* LiTlMgBr4 (P21/m): r2SCAN+rVV10 field gradient Vzz (Mg) -1.26 ×10²¹ V/m², field gradient's asymmetry (Mg) 0.31, quadrupole coupling size (Mg) 6.05 MHz, highest NQR line (Mg) 1.78 MHz
* intermetallic RhCuZn4 (Cmcm): DFT-r2SCAN field gradient Vzz (Rh) 1.69 ×10²¹ V/m², field gradient's asymmetry (Rh) 0.37, field gradient Vzz (Cu) 2.16 ×10²¹ V/m², field gradient's asymmetry (Cu) 0.11, quadrupole coupling size (Cu) 11.5 MHz, highest NQR line (Cu) 5.75 MHz
* KY2NbO6 (potassium yttrium niobium oxide) (C2/m): DFT-r2SCAN field gradient Vzz (K) 2.69 ×10²¹ V/m², field gradient's asymmetry (K) 0.51, quadrupole coupling size (K) 3.92 MHz, highest NQR line (K) 2.04 MHz, field gradient Vzz (Nb) 8.83 ×10²¹ V/m², field gradient's asymmetry (Nb) 0.01
* Rb2SrNb6Cl18 (rubidium strontium niobium chloride) (R-3): r2SCAN+rVV10 field gradient Vzz (Rb) 2.02 ×10²¹ V/m², field gradient's asymmetry (Rb) 0.00, quadrupole coupling size (Rb) 6.51 MHz, highest NQR line (Rb) 3.26 MHz, field gradient Vzz (Sr) -0.26 ×10²¹ V/m², field gradient's asymmetry (Sr) 0.00